Q: What does rev-vdW-DF2//r2SCAN+rVV10 give for the reaction [C4H7O]* + MoO2Cl2 → Cl* + [C4H7O]MoO2Cl* at a full inhibitor layer of butanal (bound by butanal → C4H7O* + ½ H2; 5.6 per nm²) on clean TiN(100) (1.78 nm² supercell) (remark: not checked against measurements)?
A: The E(adsorbed products) − E(separated reactants) is -1.04 eV.

Q: What does r2SCAN+rVV10 give for the reaction [C4H9O3P]H* + Mo(NtBu)2(NMe2)2 → [C4H9O3P]Mo(NtBu)2(NMe2)* + HNMe2 (Mo(NtBu)2(NMe2)2 = bis(tert-butylimido)bis(dimethylamido)molybdenum) at a full inhibitor layer of butylphosphonic acid (bound by BuPO3H2 + OH* → PC4H10O3* + H2O; 5.4 per nm²), less one molecule per cell, on a-Al2O3 (7.2 OH/nm²) (1.11 nm² supercell) (remark: not checked against measurements; a chelated product may be lower; one patch of a glass that a learned potential made; the reference layer relaxed to a lower form; the slab has a lower form)?
A: The E(adsorbed products) − E(separated reactants) is -1.57 eV and the ΔE_r for non-interacting reactants going to non-interacting products is -1.22 eV.

Q: What does r2SCAN+rVV10//rev-vdW-DF2 give for the reaction Si(CH3)2(N(C(CH3)(NCH3))(CH3))* → Me-amd* + Si(CH3)2* on Ru(0001) (Me-amd: N,N'-dimethylacetamidinate) (remark: not checked against measurements)?
A: The reaction energy with each species adsorbed separately is -0.22 eV.

Task: estimate the optB88-vdW//r2SCAN+rVV10 result for the reaction TiCl4 → TiCl3* + Cl* on a-TiO2 (4.1 OH/nm²) (1.46 nm² supercell) (remark: not checked against measurements; one patch of a glass that a learned potential made).
Answer: E(adsorbed products) − E(separated reactants) -1.03 eV

Task: estimate the r2SCAN+rVV10//rev-vdW-DF2 result for the reaction NH3* + Cl* → NH2* + HCl* on Mo/Si-terminated tetragonal MoSi2(110) (remark: not checked against measurements).
Answer: reaction energy with each species adsorbed separately 1.28 eV

Task: estimate the RPBE//rev-vdW-DF2 result for the reaction Al(CH3)3* + MoO2Br2* → Al(CH3)3Br* + MoO2Br* on Mo(321) (remark: this method puts whole depositions too far uphill).
Answer: reaction energy with each species adsorbed separately 0.69 eV

Q: What does r2SCAN on r2SCAN+rVV10 geometries give for the reaction Si-H + H2O → Si-OH + H2 of one molecule with one Si-H bond in amorphous SiCN:H dielectric whose H atomic fraction is 21% (represented by Si46N32C26H28) (attack at Si with 1 H, 1 N and 2 C nearest neighbors, breaking a typical 1.48 Å bond to H, itself attached to 1 Si) (remark: the same calculation in r2SCAN+rVV10 missed its lab check on reaction energies; the glass is a bond-switching model; this glass's gap and easiest reactions may be those of defects)?
A: The ΔE_r (free gas + empty glass → reacted glass + free gaseous byproduct, < 0 if favorable) is -0.75 eV.

Q: What does PBE0-D3(BJ) on r2SCAN+rVV10 geometries give for the reaction Si-N + H2 → Si-H + H-N of one molecule with one Si-N bond in amorphous phase of Si3N4 (attack on Si bonded to 4 N, cleaving one typical 1.75 Å bond to N that links 3 Si, at 113° and 123° to that bond) (remark: the same calculation in r2SCAN+rVV10 missed its lab check on reaction energies; a learned potential made the glass; the attacked bond doesn't fully break)?
A: The E(product) − E(empty glass) − E(free molecule) is 0.89 eV.